r²SCAN gives a (0001)-cut slab of Bi3Mn2 (~9 Å thick) a DOS near EF (about ±0.2 eV) of 0.585 states/eV per atom, a spin polarization around the Fermi energy of -12.36 % and a max. atomic spin moment ms of 4.196 Bohr magnetons. r²SCAN predicts that a Si-for-Al substitution (Si_Al) (next to 5 Al) in tetragonal Al6BaRh (P4/mmm) (1-in-24 replacement) has a ΔE_sub of -0.57 eV. HSEsol predicts that orthorhombic As2NbTa (Imm2) (in-plane biaxial strain of -2.4%, (001)-oriented, i.e. {001} in the tetragonal setting) has a computed occupied-unoccupied gap of 0.000 eV. HSE06 gives Cl substituting for Se (next to 6 Pb) in Pb3Sn2Se2Te3 (R3m) (16.7% Cl) (remark: doubtful: the cells may differ in a second way, such as a distortion that only some of them made, so their differences needn't come from the stated change) a computed largest energy gap near the Fermi level of 0.588 eV. r²SCAN predicts that tetragonal Ba2Pd4Sn3Sr (P-4m2) has an a-axis length of 4.804 Å and a lattice parameter c of 11.24 Å. r2SCAN+D3(BJ)-ATM predicts that a neutral P antisite on the Cu site (P_Cu) in tetragonal Cu4La3O2P4 (I4/mmm) (26-atom cell, chemical potentials of the pure elements) has a defect formation energy of 1.87 eV. MACE-MPA-0 (machine-learned potential) gives the (001) surface of Nb2Sn (I4/mmm) (18.1 Å film) a surface formation energy of 2.75 J m⁻². HSE06+D3(BJ) gives monoclinic NbSe3 (P21/m) (remark: doubtful: it includes the strain energy of another functional's geometry) a ΔHf of -0.76 eV per atom. r²SCAN gives cubic CaO6PtRa2 (Fm-3m) a DOS near EF (about ±0.4 eV) of 0.653 states/eV per atom. r²SCAN gives tetragonal Al2BGaN4 (I-4) an a-axis length of 4.229 Å and a lattice parameter c of 8.379 Å. r2SCAN+rVV10 predicts that a freestanding sheet of orthorhombic GeO (Pmn21) (1 layer thick) has an electron affinity χ of 2.92 eV. HSE06 predicts that the tetragonal Cl2Cs2I2Sn(100) surface (I4/mmm) (film thickness 11.1 Å) has a computed Eg^dir of 2.934 eV. In the lab, bulk Cl2Cs2I2Sn (I4/mmm) shows an optical gap of 2.62 eV (powder, diffuse reflectance). BEEF-vdW gives the tetragonal Nb4Ta3(110) surface (I4/mmm) (film thickness 11.6 Å) a work function Φ of 4.80 eV. r²SCAN gives the orthorhombic Ge3Rh5(100) surface (Pbam) (film thickness 13.5 Å) a DOS near EF (about ±0.2 eV) of 0.619 states/eV per atom. PBEsol predicts that the trigonal In3Pt2(10-10) surface (P-3m1) (film thickness 11.8 Å) has a surface formation energy of 1.35 J m⁻². r2SCAN+rVV10 predicts that the cubic GaMgNiRu(110) surface (F-43m) (film thickness 6.3 Å) has a DOS near EF (about ±0.2 eV) of 0.782 states/eV per atom. SevenNet-0 (machine-learned potential) predicts that a neutral F vacancy (next to 1 Ca, 8 F, 2 La and 1 Na) in NaCaLaF6 (P3) (27-atom cell, from the pure elements) has a defect formation energy of 5.82 eV. r²SCAN gives a Ta-for-Zn substitution (Ta_Zn) in chalcopyrite P2SnZn (I-42d) (1-in-8 replacement) a ΔE_sub of 1.95 eV. HSE06 predicts that a neutral P vacancy defect (Vac_P) (site 6 of 6) in rhombohedral AlAs2In7P6 (R3m) (48-atom host supercell) has a computed occupied-unoccupied gap of 0.000 eV and a max. atomic spin moment ms of 0.117 Bohr magnetons. PBEsol gives the orthorhombic Ag3Au8Ga2(110) surface (Cmmm) (film thickness 7.0 Å) a surface formation energy of 0.87 J m⁻². PBEsol predicts that rhombohedral Ag2Au2Mg3 (R-3m) has a volume per atom of 17.4 Å³ per atom. BLYP gives a neutral Mo antisite on the Ti site (Mo_Ti) in orthorhombic Mo2Si4TaTi (Pmm2) (32-atom host supercell) a DOS near EF (about ±0.4 eV) of 0.530 states/eV per atom. r²SCAN gives the (010) surface of Rb2Pd3S4 (Fddd) (8.0 Å film) a work function Φ of 4.50 eV. HSE06 predicts that Zn at a substitutional site (Zn_Mn) in cubic Mn (Fm-3m) (1-in-27 replacement) has a DOS near EF (about ±0.4 eV) of 0.629 states/eV per atom. HSE06 predicts that Zn substituting for Cu in HfCuAl5 (P4/mmm) (1 in 4) has a DOS near EF (about ±0.4 eV) of 0.346 states/eV per atom. HSE06 gives the cubic CeCs2I6(111) surface (Fm-3m) (film thickness 13.6 Å) (remark: doubtful: it includes the strain energy of another functional's geometry) a surface formation energy of 0.03 J m⁻². HSE06 predicts that the monoclinic Co3Ni2Ru2(010) surface (Cm) (film thickness 5.3 Å) (remark: doubtful) has a work function Φ of 4.42 eV. PBEsol gives the (101) surface of V5WRu4 (P4/mmm) (11.7 Å film) a work function Φ of 4.17 eV. r2SCAN+D3(BJ) gives a neutral Se vacancy defect (Vac_Se) (site 1 of 3) in orthorhombic SSe5Zn6 (Pmm2) (24-atom cell, chemical potentials of the pure elements) a defect formation energy of 4.07 eV. r²SCAN predicts that the (10-10) surface of Mg3PtAl3Ge2 (P-62m) (11.7 Å film) has a mean nearest-neighbor separation of 2.608 Å, a slab thickness between the outermost nuclei of 10.24 Å and a separation of the closest pair of atoms of 2.506 Å. LDA gives a neutral Te vacancy (site 2 of 4) in ZnIn5Te8 (C2) (28-atom cell, from the pure elements) (remark: doubtful: it includes the strain energy of another functional's geometry) a defect formation energy of 1.05 eV. HSE06 predicts that a Cu-for-Pd substitution (Cu_Pd) in tetragonal HfPdZr2 (P4/mmm) (1-in-8 replacement) has a DOS near EF (about ±0.4 eV) of 0.769 states/eV per atom.